Computed values

Q: What does r2SCAN give for the (001) surface of Ag7Ga6Te13 (C2) (slab: large)?
A: The r2SCAN Ead(COOH) is -0.91 eV, the r2SCAN Ead(HCOO) is -0.75 eV and the ΔEad(COOH) − ΔEad(HCOO) from DFT with r²SCAN is -0.17 eV.